First-principles data

Calculations on an O atom (in Cl3HHfInO2; bonded to H and In; accepting an H bond from O) of the adsorbed product of the step In-O-H* + HfCl4 → In-O-HfCl3* + HCl (earlier: InMe3 binds at O-H and loses Me as CH4, then H2O replaces the grafted group's Me with OH, releasing CH4 (twice)) on (101)-oriented α-cristobalite SiO2 with a single-silanol surface concentration of 4.9 × 10¹⁴ cm⁻² (surface coverage 0.61 nm⁻²) with r2SCAN+rVV10 (remark: the product may have lower forms) yield a bond length O-H of 0.96 Å, a bond length O-In of 1.99 Å, a hydrogen-bond length from H to its acceptor (accepted from O) of 1.70 Å and a height above the adsorbate-free surface's top heavy atom of 1.7 Å.
Calculations on an O atom (bonded to 4 Zn; 2.17 Å from the defect) at interstitial H (charge -1; as a hydroxyl; nearest metals Zn at 2.3 Å, In at 2.4 Å, Zn at 2.4 Å, Zn at 2.5 Å and Zn at 2.8 Å) in am-InGaZnO4 with LAK on r2SCAN geometries (remark: such values missed their lab check; a learned potential made the glass; it may ionize in a larger cell; metals trap two of the electrons, and in HSE06 such forms are almost never as stable as charge +1; includes a lasting rearrangement of the glass) yield a quadrupole coupling C_Q of ¹⁷O of 1.62 MHz.
With r2SCAN+rVV10, we obtain for a gain peak (mostly the umbrella of CH3 bonded to Si; the higher in wavenumber of 2 such) in the infrared difference spectrum (after less before, reacting groups only, field normal to the surface, 20 cm-1 line width) of the step O-H* + SiMe3(NMe2) → O-SiMe3* + HNMe2 on hydroxylated bixbyite In2O3(111) surface with 3.4 bridging OH/nm² (lateral cell size 1.8 nm²) (remark: not checked against measurements; noisy force constants; the product may have lower forms) an infrared intensity gained (per cell, as that of one line of the same height) of 10 km/mol.
Calculations on ZrN [Fm-3m] (under (111)[11-2] shear, all other stress components relaxed) with DFT-r2SCAN yield a strain energy (at 21% shear strain) of 272.2 meV/atom and a strain energy (at 24.5% shear strain) of 358.0 meV/atom.
Calculations on gaseous YPh3 with PBE0-D3(BJ) yield a Y-C distance (centre to ligand) of 2.309 Å, an intrinsic atomic orbital charge on the central Y of 1.22 e and a Bader charge on the central Y of 2.03 e.
Calculations on an oxygen–aluminum divacancy in alpha-Al2O3 (energetically preferred configuration in each charge state) with HSEsol (remark: not checked against measurements) yield a relaxation volume (charge 0) of 3.7 Å³.
With r2SCAN+rVV10//rev-vdW-DF2, we obtain for rock-salt ScP (remark: not checked against measurements; counts from a magnetic state of an element, which rev-vdW-DF2 finds nonmagnetic) a formation energy (from solid Sc and black phosphorus) of -1.7 eV per atom.
With HSE06+rVV10 on r2SCAN+rVV10 geometries, we obtain for one Nb atom on free-standing monolayer 1T-HfSe2 with one Se vacancy in the upper face (remark: the same calculation in r2SCAN+rVV10 missed its lab check) a binding energy (at its deepest site, against the free atom, positive if bound) of 4.86 eV.
Calculations on aqueous-phase Si–H bond breaking induced by OH⁻ in the Si(GeH3)2(SiH3)–H cluster representing SiGe (3 additional explicit H₂O, etchant at 1 mol L⁻¹, associative reaction path) with r2SCAN-D4/SMD//B3LYP-D4 (remark: this method missed its lab check) yield a Gibbs energy barrier at 25 °C (largest rise from the reactants or any minimum reached first) of 72.3 kJ/mol and a log10 of the Eyring rate per bond in s⁻¹ (25 °C, 1 mol/L of etchant) of 0.1.
With rev-vdW-DF2, we obtain for the splitting of surface-bound Si2H6 into adsorbed SiH3SiH2 and one hydrogen adatom on the silicon-terminated (112) face of tetragonal MoSi2 precovered with 19.4 molybdenum atoms per square nanometer (simulation cell of 1.24 nm² in the surface plane) (remark: this method missed its lab check on clean surfaces' barriers; the surface itself rearranges; the layer rearranges into a lower form than its reference; an adsorbed state may be short-lived; it may split as it lands; only an estimate, as no saddle converged) an activation barrier from the adsorbed reactant of 0.07 eV.
With ωB97X-D3(BJ), we obtain for gaseous RhI4 (name: rhodium tetraiodide) a zero-point energy of 0.074 eV, a lowest harmonic wavenumber of 30 cm-1 and a highest harmonic wavenumber of 284 cm-1.
Calculations on an oxygen–hafnium divacancy in monoclinic HfO2 [P2_1/c] (charge -3, spin 1/2, on the O site with 3 Hf at a mean 2.08 Å, about C1 symmetry, nucleus: Hf with 6 O at 2.04 to 2.24 Å, 3.38 Å from the atom with the most spin) with r2SCAN on HSE06 geometries yield a net spin on the atom (in its Voronoi cell) of 0.278 electrons.
Calculations on cerium-doped R3m InGaZnO4 with a dopant concentration of 1.4×10²¹ cm⁻³ (11.1% of the gallium sites) (host crystal with unmixed Ga and Zn layers at its undoped r2SCAN lattice constants, regularly spaced neutral dopants, without spin-orbit effects) with TASK on r2SCAN geometries (remark: not checked against measurements; dopant states pin the Fermi level, so the carrier count is an estimate) yield a shift of the valence band edge on doping (aligned at the host's cores) of 0.005 eV, a spectral weight kept by the valence band edge of 94 %, a share of the valence band edge on Ce of 0.2 %, a spin splitting of the valence band edge (minority minus majority) of 0.001 eV, a shift of the conduction band edge on doping (aligned at the host's cores) of 0.077 eV and a spectral weight kept by the conduction band edge of 74 %.
With RPBE, we obtain for the C-doped (20-21)[1-210] symmetric tilt GB in hcp Ru (Γ = 1/0.72 atoms/nm²) (remark: only its sign in r2SCAN was checked against measurements) a Rice-Wang change in the work of separation per solute atom (negative if embrittling) (solute at its most stable site on either fracture surface) of -0.79 eV.
Calculations on C15 KBi2 (cell and coordinates from the r²SCAN meta-GGA) with DFT-r2SCAN (remark: without dispersion, so weakly bound layers or chains may lie too far apart) yield a product ρλ of resistivity and mean free path (constant mean free path) of 14.4 ×10⁻¹⁶ Ω m².
With ωB97M-V//ωB97X-D3(BJ), we obtain for the gas-phase dissociation SnMe2Cl2⁻ → SnMeCl2⁻ + CH3 (remark: not checked against measurements) a dissociation energy at 0 K of 0.93 eV.
With DFT-r2SCAN, we obtain for interstitial B at the Σ7 (321)[-111] symmetric tilt grain boundary in bcc W (1 B atom per 0.38 nm² of GB, loaded normal to the GB at 0 K, lateral dimensions fixed, 60-site bicrystal, minimum width 5.5 Å, GB spacing 13 Å, strain relative to the clean bicrystal length, tension positive) a normal stress (at 15.75% strain) of 38.3 GPa.
With DFT-PBEsol, we obtain for randomly placed interstitial N atoms in RhAl [Pm-3m] (6.1 per 100 lattice sites) (remark: a cell changed shape, which a film might not allow; not fully relaxed) a typical distance from N to the nearest N of 3.59 Å, a typical distance from N to the nearest Al of 1.84 Å, a typical distance from N to the nearest Rh of 2.11 Å, a typical distance from Al to the nearest Al of 2.90 Å, a typical distance from Al to the nearest Rh of 2.52 Å and a typical distance from Rh to the nearest Rh of 2.92 Å.
With harmonic transition-state theory on r2SCAN+rVV10//rev-vdW-DF2, we obtain for the reaction PH* → H* + P* on Co/Si-terminated CoSi(100) (remark: the same calculation in rev-vdW-DF2 missed its lab check on barriers; the slab's lower magnetic state isn't used) a log10 of the forward rate constant in s⁻¹ (200 °C) of 12.9, a log10 of the forward rate constant in s⁻¹ (300 °C) of 12.9, a log10 of the forward rate constant in s⁻¹ (400 °C) of 13.0 and a log10 of the backward rate constant in s⁻¹ (300 °C, per site at unit coverages) of 12.5.
With RPBE at r2SCAN's lattice, we obtain for the F interstitial in 4H-SiC (4H host, defect with charge +1 and Cs point-group symmetry) a bond length F-C (at the defect) of 1.501 Å.
With harmonic transition-state theory on RPBE//rev-vdW-DF2, we obtain for ScCl3* → ScCl2* + Cl* on Al/Sc-terminated Al3Sc(111) a log10 of the forward rate constant in s⁻¹ (200 °C) of 5.2, a log10 of the forward rate constant in s⁻¹ (300 °C) of 6.5, a log10 of the forward rate constant in s⁻¹ (400 °C) of 7.5, a log10 of the backward rate constant in s⁻¹ (300 °C, per site at unit coverages) of 12.2 and a log10 of the reaction probability per collision from the gas (300 °C) of 0.0.
With DFT-r2SCAN, we obtain for the F interstitial paired with the F interstitial in Si (charge 0, C2h symmetry, atom: one of the defect's two F, with 2 Si as neighbours) (remark: further local modes may be missing) a single-atom (Einstein) wavenumber (stiffest axis, with all other atoms held) of 469 cm-1, a single-atom (Einstein) wavenumber (middle axis, with all other atoms held) of 375 cm-1 and a single-atom (Einstein) wavenumber (softest axis, with all other atoms held) of 147 cm-1.
With LAK on r2SCAN geometries, we obtain for an In atom (with a share of the trapped electrons; neighbours O at 2.10, 2.10, 2.19 and 2.21 Å; nearest metal In at 2.78 Å; 2.6 Å from the defect) at an O vacancy holding one H (charge -1; as H on metal; the missing O was bonded to 3 In and 1 Zn; nearest metals Zn at 1.9 Å, In at 2.2 Å, In at 2.6 Å, In at 3.1 Å and Zn at 3.7 Å) in amorphous In-Ga-Zn-O (In:Ga:Zn = 1:1:2) (remark: such values missed their lab check, which had only other elements; a learned potential made the glass; metals trap two of the electrons, and in HSE06 such forms are almost never as stable as charge +1; includes a lasting rearrangement of the glass) a quadrupole coupling C_Q of ¹¹⁵In of 196 MHz and a field-gradient asymmetry η of 0.26.
With r2SCAN+rVV10, we obtain for MeSO3H adsorbed on bare Cu(111) (molecularly adsorbed at 1.14 per nm²) a net Bader charge on the adsorbate of -0.08 e and a work function change on adsorption of 0.01 eV.
With DFT-HSE06, we obtain for Na on Ge's site in GeSi3 [P-4m2] (an ordered alloy) (remark: this charge state isn't settled) a distance from the Na atom to its nearest neighbour, Si (charge -2) of 2.74 Å and a displacement of the Na atom from the lattice site (charge -2) of 1.01 Å.
Calculations on Zr5AlSb3 [P6_3/mcm] (cell and coordinates from the r²SCAN meta-GGA) with DFT-HSE06 yield a mean Fermi velocity of 3.83 ×10⁵ m/s.
With rev-vdW-DF2, we obtain for the reaction Mo(Cp)* + O* → Mo(cyclo[CCHCHCHCH])* + OH* on Mo(321) (remark: this method missed its lab check) an activation barrier from the separately adsorbed reactants of 1.20 eV.
Calculations on the gas-phase dissociation AlH2(OiPr) → AlH2 + OiPr with CCSD(T)//ωB97X-D3(BJ) (remark: not checked against measurements) yield a bond dissociation energy at 0 K of 5.10 eV.
With LC-ωPBE-D3(BJ)/SMD//B3LYP-D4, we obtain for the acid hydrolysis of the Si–Br bond in SiH2(SiH3)–Br (a cluster model of halogen-etched silicon) by H3O⁺ in aqueous solution (3 additional explicit H₂O, etchant at 1 mol L⁻¹, associative reaction path) (remark: this method missed its lab check; probably too high, as the hydronium must stay beside the bond) a Gibbs energy of the reactant complex relative to the separated reactants (25 °C) of 35.8 kJ/mol, a Gibbs energy of the intermediate relative to the separated reactants (adduct, 25 °C) of 48.6 kJ/mol, a Gibbs energy of the second transition state relative to the separated reactants (Si-Br breaks and H transfer, 25 °C) of 56.4 kJ/mol and a Gibbs energy of the product complex relative to the separated reactants (25 °C) of 52.2 kJ/mol.
Calculations on a Cl atom (in Cl3Ti; bonded to Ti; one of 2 alike) of the adsorbed product of the step O-H* + TiCl4 → O-TiCl3* + HCl on hydroxylated (001) face of anatase-phase TiO2 bearing 4.7 terminal OH groups per square nanometer (surface coverage 0.78 nm⁻²) with HSE06 ΔSCF on r2SCAN+rVV10 geometries (remark: not checked against measurements; the real surface's full reconstruction is left out; the product may have lower forms) yield a core-level Cl 2p3/2 binding-energy shift (relative to Cl bonded to Ti in gaseous TiCl4) of -2.02 eV.
Calculations on the reaction N(surface) + 3 HF(g) → 3 F(surface) + NH3(g) on AlN(10-10), with one F on each top Al and one H on each top N, after replacing 6.5 N per nm² by 3 F each (lateral cell area of 0.93 nm²) with rev-vdW-DF2//r2SCAN+rVV10 (remark: not checked against measurements; a rebuilt layer, which a real surface needn't reach) yield a mean reaction energy (from zero up to this coverage) of -3.03 eV and a mean reaction energy (from 4.3 per nm² up to this coverage) of -3.75 eV.
With r2SCAN+rVV10 on rescaled PBEsol geometries, we obtain for the close-packed ledges of alternating A and B character on the (0001) surface plane of Co [P6_3/mmc] (unreconstructed monolayer-high steps modeled by a (01-16) vicinal slab with 6.4 Å terraces, mean value for the two steps that alternate) (remark: this method missed its lab check) a step formation energy per period of 468 meV and a step formation energy per length of 189.9 meV/Å.